Simulation summary

crystal & space group & system & functional & elastic strain energy [meV/atom] & σ$_{uniaxial}$ (tensile > 0) [GPa] \\
\hline
ordered Sn$_{0.5}$Ge$_{0.5}$O$_2$ & No. 65 & -1.2% axial strain in the [010] direction & PBE+D3 & 1.817 & -4.415 \\